Computed values

r2SCAN+rVV10 and r2SCAN predicts that P$_2$S$_6$Ti (R3) has a strongest infrared line of 564 cm-1, a strongest infrared line's intensity of 2095 km/mol, a total infrared intensity of 5482 km/mol and a highest polar longitudinal frequency of 599 cm-1.
r2SCAN+U and HSE06 predicts that FeTiO$_3$ (iron(II) titanate) (Cc) has a largest longitudinal e of 3.28 C/m², a largest longitudinal d of 24.2 pC/N, a largest shear d of 45.0 pC/N, a size of hydrostatic d of 8.8 pC/N, a largest longitudinal g of 75.8 mV m/N and a largest thickness coupling k2 of 16.3 %.
r2SCAN+rVV10 gives S$_3$SrTe (Pna2$_1$) a non-polar reference's energy above the crystal of 70.9 meV/atom.
r²SCAN gives Y-211 (Y211) a mean on site force constant (Ba) of 95 N/m, a mean on site force constant (Y) of 240 N/m, a mean on site force constant (Cu) of 209 N/m and a mean on site force constant (O) of 146 N/m.
r²SCAN gives CaBe2P2 (P-3m1) a highest polar longitudinal frequency of 569 cm-1.
r²SCAN predicts that Hf$_3$O$_8$Zr (P$\bar{1}$) (at 600 K) has a frequency below which heat is carried (50%) of 73 cm-1 and a frequency below which heat is carried (90%) of 382 cm-1.
r²SCAN predicts that CdZnO2 (Pmn21) has an isochoric specific heat at 298 K of 0.394 J/(g K).
r²SCAN predicts that Tb3Au3Sb4 (I-43d) (at 300 K) has a lattice thermal conductivity of 1.3 W/(m K), an isotopically pure lattice thermal conductivity of 1.4 W/(m K), a lattice thermal conductivity in 100 nm grains of 0.86 W/(m K), a lattice thermal diffusivity of 0.80 mm²/s, an isochoric heat capacity of 1.67 MJ/(m³ K) and a heat capacity weighted anharmonic linewidth percent of frequency of 1.6.
HSE predicts that BaF$_8$La$_2$ (C2/m) has an electronic permittivity of 2.41, a refractive index of 1.55, a birefringence of 0.036, a reflectance below the gap of 0.047 and an electronic polarisability of 13.4 Å³ per formula unit.
HSE06 with spin–orbit coupling gives AsBaGaO (P6$_3$mc) a undoped Seebeck coefficient with scattering by density of states (900 K) of -864 μV/K.
r2SCAN with spin–orbit coupling gives p-type conduction in BiCuYb (P6$_3$mc) (remark: The undoped crystal's own electrons and holes change the coefficient by 10 μV/K or more up to 10²¹ per cm³ at 300 K, up to 10²¹ at 600 K and up to 10²¹ at 900 K, and the second set's often at heavier doping and lower temperature too. Those values, of which some even have their sign reversed, hang on the overlap, and on giving electrons and holes the same relaxation time. r2SCAN can close a real gap. HSE06 gives these bands no gap) a Seebeck coefficient at 600 K (doping 1e+18 per cm³) of -70 μV/K, a Seebeck coefficient at 600 K (doping 1e+19 per cm³) of -70 μV/K, a Seebeck coefficient at 600 K (doping 1e+20 per cm³) of -71 μV/K and a Seebeck coefficient at 600 K (doping 1e+21 per cm³) of -77 μV/K.
r2SCAN with spin–orbit coupling predicts that CB electrons in AgBa$_2$CuF$_2$S$_2$ (P$\bar{4}$m2) has a highest power factor over relaxation time (300 K) of 2.6 ×10¹⁰ W/(m K² s), a highest power factor over relaxation time (600 K) of 6.6 ×10¹⁰ W/(m K² s) and a highest power factor over relaxation time (900 K) of 11 ×10¹⁰ W/(m K² s).
r2SCAN+U gives Ba$_2$FeO$_6$Ru (Fm$\bar{3}$m) a nearest neighbours (Ru–O) of 1.97 Å, a nearest neighbours (Fe–O) of 2.04 Å and a nearest neighbours (Ba–O) of 2.84 Å.
r²SCAN gives half-Heusler BiDyNi a vibrational free energy (50 K) of 22 meV/atom, a vibrational free energy (100 K) of 17 meV/atom, a vibrational free energy (200 K) of -8 meV/atom, a vibrational free energy (298 K) of -44 meV/atom, a vibrational free energy (600 K) of -199 meV/atom and a vibrational free energy (1000 K) of -464 meV/atom.
r²SCAN gives AgS$_3$Ta (Cmcm) a mean phonon frequency of 215 cm-1, a Debye temperature of the mean phonon frequency of 413 K, a widest phonon gap of 0 cm-1, a zero point energy of 40.0 meV/atom and an isochoric specific heat at 298 K of 0.291 J/(g K).
r²SCAN gives LiNb$_3$O$_8$ (lithium triniobate) (P2$_1$/c) (at 300 K) a frequency below which heat is carried in 100 nm grains (50%) of 66 cm-1 and a frequency below which heat is carried in 100 nm grains (90%) of 180 cm-1.
r²SCAN predicts that KO$_9$Rb$_3$Re$_2$ (P6$_3$/mmc) has a formation energy of -2.01 eV/atom.
r²SCAN predicts that B2 rhodium aluminide (Pm$\bar{3}$m) (at 300 K) has a median free path (heat carriers) of 50 nm, a median speed (heat carriers) of 3.1 km/s and a median lifetime (heat carriers) of 15 ps.
r2SCAN+rVV10 and HSE06 gives TiMoTe3F (P3m1) a largest longitudinal e of 0.36 C/m², a largest longitudinal d of 9.7 pC/N, a largest shear d of 10.5 pC/N, a size of hydrostatic d of 6.6 pC/N, a largest longitudinal g of 143 mV m/N and a largest thickness coupling k2 of 4.7 %.
r²SCAN gives wurtzite-derived Mg$_2$N$_3$Sb (at 300 K) a lattice thermal conductivity within one 100 nm grain (a) of 12 W/(m K), a lattice thermal conductivity within one 100 nm grain (b) of 13 W/(m K) and a lattice thermal conductivity within one 100 nm grain (c) of 20 W/(m K).
r²SCAN predicts that Ca3CrN3 (Cmcm) has a vibrational free energy (50 K) of 59 meV/atom, a vibrational free energy (100 K) of 58 meV/atom, a vibrational free energy (200 K) of 49 meV/atom, a vibrational free energy (298 K) of 32 meV/atom, a vibrational free energy (600 K) of -59 meV/atom and a vibrational free energy (1000 K) of -236 meV/atom.
PBEsol with spin–orbit coupling predicts that Hf5MnZn4 (P4/mmm) has a resistivity rise at 300 K of 0.36 % per K, a resistivity at 77 K of 6.9 μΩ cm, a resistivity of 8nm wire along best of three axes at 300 K of 61 μΩ cm, a current weighted mean free path at 300 K of 9.7 nm, a Drude lifetime at 300 K of 25 fs and an electronic thermal conductivity by Wiedemann Franz at 300 K of 18 W/(m K).
r2SCAN with spin–orbit coupling gives p-type conduction in beta-calcium nitride (remark: The undoped crystal's own electrons and holes change the coefficient by 10 μV/K or more up to 10¹⁸ per cm³ at 900 K, and the second set's often at heavier doping and lower temperature too. Those values hang on the gap, and on giving electrons and holes the same relaxation time. r2SCAN usually makes a gap too narrow. HSE06 gives these bands a gap of 1.72 eV) a highest power factor over relaxation time (300 K) of 29 ×10¹⁰ W/(m K² s), a highest power factor over relaxation time (600 K) of 43 ×10¹⁰ W/(m K² s) and a highest power factor over relaxation time (900 K) of 44 ×10¹⁰ W/(m K² s).
r2SCAN with spin–orbit coupling predicts that p-type conduction in SrHBr (strontium hydride bromide) (P4/nmm) has a Seebeck coefficient at 900 K (doping 1e+18 per cm³) of 746 μV/K, a Seebeck coefficient at 900 K (doping 1e+19 per cm³) of 548 μV/K, a Seebeck coefficient at 900 K (doping 1e+20 per cm³) of 355 μV/K and a Seebeck coefficient at 900 K (doping 1e+21 per cm³) of 191 μV/K.